Simulation summary

Crystal & Functional & Remark & Result \\
\hline
cubic LaPb3(100)/cubic PrB6(111), coincidence cell 2 & r2SCAN+rVV10 & - & work of separation 1.39 J/m²; shortest distance across 2.60 Å; contact potential -0.756 eV \\
hexagonal YCu5(0001)/hexagonal CdS(0001)A, coincidence cell 2 & r2SCAN+rVV10 with HSE06 band edges & this method failed a lab check: a barrier's change between two metals on one substrate & electron barrier 0.499 eV; hole barrier 1.69 eV \\